Simulation summary

formula; symmetry; system; functional; remark; smallest-magnitude principal value of the ²⁷Al hyperfine tensor [MHz]; intermediate-magnitude principal value of the ²⁷Al hyperfine tensor [MHz]; ²⁷Al principal hyperfine constant Aii (largest in magnitude) [MHz]
wurtzite aluminum nitride; -; substitutional Mg on the Al site (MgAl), charge 0, spin 1/2, about C3v symmetry, nucleus: Al with 4 N at 1.89 to 1.90 Å, 2.87 Å from the atom with the most spin; HSE06; "rough, as it's sensitive to the k-mesh; the isotropic part lacks core polarization"; 7.61; 7.61; 8.90
α-Al2O3; R-3c; Mg on Al's site next to interstitial H, charge +1, spin 1/2, about C1 symmetry, nucleus: Al with 6 O at 1.83 to 1.99 Å, 1.88 Å from the atom with the most spin; HSE06; "this charge is never the stable one; the isotropic part lacks core polarization"; -21.9; -24.8; -25.6